compound; space group; functional; shortest distance from Pt to its first shell of neighbours [Å]; longest distance from Pt to its first shell of neighbours [Å]
NiPt; P2/m, No. 10; PBEsol; 2.521; 2.763
PtNb2S6; C2/m, No. 12; r2SCAN+D3(BJ); 2.325; 2.332